DFT results

shorted metal-ferroelectric-metal structure of Pca2_1 ZrO$_2$(001) with C-terminated TaC(111) as top and bottom electrodes, 8 cation planes thick, rock-salt TaC strained to fit the film, abrupt single-domain model, polarization counted from cubic fluorite, at the interface that the polarization points away from; r²SCAN+rVV10 (remark: not checked against measurements; an electrode reconstructed); number of contacts from film O to electrode C, normalized by interface area: 5.0 per nm²; d$_{min}$(O_film–C_electrode): 1.32 Å; average length of interfacial contacts between O atoms of the film and C atoms of the electrode: 1.35 Å; number of contacts from film O to electrode Ta, normalized by interface area: 6.3 per nm²; d$_{min}$(O_film–Ta_electrode): 2.14 Å; average length of interfacial contacts between O atoms of the film and Ta atoms of the electrode: 2.23 Å